Simulation summary

| formula | symmetry | case | functional | remark | result |
|---|---|---|---|---|---|
| monoclinic As2Se3 | P2_1/c, No. 14 | Au interstitial (Au_{i}) | DD-RSH-CAM | - | distance from the Au atom to its nearest neighbour, Se (charge +3) 2.52 Å; distance from the Au atom to its nearest neighbour, Se (charge +2) 2.55 Å; distance from the Au atom to its nearest neighbour, As (charge +1) 2.45 Å; distance from the Au atom to its nearest neighbour, As (charge -1) 2.45 Å |
| α-cristobalite SiO2(101) with 4.9 single silanols per nm² | - | band of the Si-O stretch of OH bonded to Si (mixed with the motion of the slab's own bonds; the lower in wavenumber of 2 such; one mode per cell) at the reacting site after the step O-Hf(C5H5)(NMe2)2* → O-HfH(C5H5)(NMe2)* + MeN=CH2 (earlier: HfCp(NMe2)3 binds at O-H and loses NMe2 as HNMe2), 1.6 nm² cell | PBEsol | not checked against measurements; the product may have lower forms; rough, from few k-points | infrared intensity (per cell, summed over both in-plane directions) 32 km/mol |
| amorphous In-Ga-Zn oxide (In:Ga:Zn = 2:1:2) | - | O atom (bonded to 1 In, 1 Ga and 1 Zn at 1.86 to 2.14 Å), defect-free, quenched sample 5 | r2SCAN | such values missed their lab check; a learned potential made the glass | quadrupole coupling C_Q of ¹⁷O 5.23 MHz; field-gradient asymmetry η 0.23 |
| tantalum and nitrogen co-doped monoclinic Hf0.5Zr0.5O2 (P21/c) with cation-site and anion-site dopant fractions of 12.5% and 6.25% respectively | - | stress-free, one quasi-random Hf14Zr14Ta4O60N4 cell | HSE06 on r²SCAN+rVV10 geometries | not checked against measurements | theoretical band gap (counting any defect levels) 4.5 eV |
| perovskite BaZrO3 with 1 Ba replaced by Zn in a supercell of 8 formula units | - | stress-free, space group P1, pseudocubic axes a ≤ b ≤ c | r²SCAN+rVV10 | not checked against measurements; the cell is polar, so this may be a frozen ferroelectric's response; includes local shifts around the defects | ionic polarization from formal charges 15.9 μC/cm² |
| amorphous In-Zn oxide (In:Zn = 2:1) | - | O atom (bonded to 2 In and 1 Zn; to 4 In without the defect; 3.06 Å from the defect) at an O vacancy holding two H (charge 0; as two H on metals; the missing O was bonded to 4 In; nearest metals In at 1.7 Å, In at 2.4 Å, In at 2.4 Å, In at 2.8 Å and Zn at 3.7 Å) | HSE06 on r²SCAN geometries | such values missed their lab check; a learned potential made the glass; includes a lasting rearrangement of the glass | quadrupole coupling C_Q of ¹⁷O 3.65 MHz |
| β-phase Si3N4(0001) at coverages of 6.0 OH nm⁻² and 6.0 NH nm⁻² | - | reaction O-H* + WF6 → O-WF5* + HF (first ligand exchange), 1.50 nm² cell | r²SCAN+rVV10 | - | change in the cell's outward dipole (at the transition state, from the surface before the step) 0.03 e Å; change in the cell's outward dipole (after the step, with any gaseous product gone, from the surface before the step) -0.13 e Å |
| wurtzite AlN | P63mc | Be on Al's site next to a vacancy of N, charge +1, spin 1/2, about Cs symmetry, nucleus: Al with 4 N at 1.88 to 1.91 Å, 3.0 Å from the atom with the most spin, mean of 2 alike | PBEsol on HSE06 geometries | - | net spin on the atom (in its Voronoi cell) 0.005 electrons |
| zinc-blende ZnSe | - | vacancy–vacancy complex (VSe–VSe), charge +2, atom: Se with 4 Zn at 2.38 to 2.53 Å, 4.0 Å from the defect | PBEsol ΔSCF on r²SCAN geometries | such values missed their lab check, which had only other elements | core-level Se 3d binding-energy shift (relative to the perfect crystal) 0.85 eV |
| 2H-WSe2 | P63/mmc | Re on W's site, net spin 1 μB at charge 0 and 0 μB at charge -1 | HISS | a lower electronic state was found; such values missed their lab check | vertical photoionization energy (electron release from charge -1) 0.35 eV; vertical emission energy if radiative (hole capture at charge -1) 1.19 eV |
| shorted capacitor of wurtzite Al0.67Sc0.33N (0001) on Pt(111) and under Zr-ended ZrN(111) | - | 8 cation planes thick, ordered alloy with zigzag chains of the rarer cation, fcc Pt and rock-salt ZrN strained to fit the film, abrupt single-domain model, polarized away from the top interface, at the interface that the polarization points toward | r²SCAN+rVV10 | not checked against measurements | distance from the film's outermost cations to the electrode's first plane 2.41 Å; buckling of the electrode's first plane 0.09 Å; Bader charge of the nearer half of the electrode -5.39 e/nm²; mean Bader charge of the film's outermost N -2.19 e; greatest height of the film's N beyond its outermost cations -0.49 Å |
| amorphous In-Ga-Zn-O (In:Ga:Zn = 2:1:3) | - | O atom (bonded to 1 In and 2 Zn; 3.14 Å from the defect) at an O vacancy (charge +2; the missing O was bonded to 1 Ga and 3 Zn; nearest metals Zn at 2.2 Å, Ga at 2.2 Å, Zn at 2.2 Å, Zn at 2.6 Å and Ga at 3.2 Å) | r2SCAN | such values missed their lab check; a learned potential made the glass; includes a lasting rearrangement of the glass | quadrupole coupling C_Q of ¹⁷O 4.38 MHz; field-gradient asymmetry η 0.39 |
| amorphous In-Zn oxide (In:Zn = 1:2) | - | O atom (bonded to 2 In and 2 Zn; 2.95 Å from the defect) at an O vacancy with two H 4.3 Å away (charge 0; as two H on metals; the missing O was bonded to 4 In; the metals nearest to the vacant site are In at 2.2 Å, In at 2.7 Å, In at 2.7 Å, In at 2.9 Å and Zn at 3.0 Å) | r2SCAN | not checked against measurements; a learned potential made the glass; includes a lasting rearrangement of the glass; with the core hole its sign may differ | initial-state O 1s binding-energy shift (relative to its element's mean in the defect-free film) 0.51 eV; initial-state O 1s binding-energy shift (relative to the same atom without the defect) 0.08 eV |
| HfO2/SiO2 (IL)/Si(001) | - | Si atom (bonded to 1 O at 1.65 Å and 3 Si at 2.33 to 2.37 Å; bonded to the added O; 1.9 Å into the Si from the Si/SiO2 interface at the channel's upper face) at interstitial O (charge 0; 0.8 Å into the Si from the Si/SiO2 interface at the channel's upper face) in a stack | HSE06 ΔSCF | atoms' shifts narrowly missed their lab check; one small model of the interface; the frozen core made Si's shifts 12% too large in test molecules | core-level Si 2p binding-energy shift (relative to the same atom without the defect) 0.74 eV |
| Ge_2O≡Ge dangling bond near the Ge(001)/GeO2 interface | - | 0.9 Å into the Ge from interface 1, total charge 0, reaction: among the atoms of Ge-Cl + H2O, a step that breaks Ge-Cl and O-H and forms Ge-O, Ge-Cl, Ge-O and O-H | r2SCAN | one path at one site in one model; a more direct path may be much lower; may include a change elsewhere in the stack; more than one step, with one saddle converged; only H's modes are counted, with one too many at the saddle; not checked against measurements | zero-point correction to the forward barrier (with hydrogen) -0.099 eV; zero-point correction to the forward barrier (with deuterium) -0.070 eV; zero-point correction to the reverse barrier (with hydrogen) -0.049 eV; zero-point correction to the reverse barrier (with deuterium) -0.035 eV; zero-point correction to the reaction energy (with hydrogen) -0.050 eV; zero-point correction to the reaction energy (with deuterium) -0.035 eV |
| Al substituting for Si close to the interface of SiO2 with the polar 4H-SiC surfaces | - | 1.4 Å into the 4H-SiC from interface 2, the C face, (000-1), of 4H-SiC against SiO2, at a site bonded to 4 C | HSE06 | one site in one model; one charge is only metastable; includes a wider rearrangement of the stack; this method missed its lab check | transition level above valence band of 4H-SiC (+1/0) -0.88 eV; transition level below conduction band of 4H-SiC (+1/0) 4.01 eV; transition level above valence band of amorphous SiO2 (+1/0) 1.49 eV; transition level below conduction band of amorphous SiO2 (+1/0) 5.98 eV |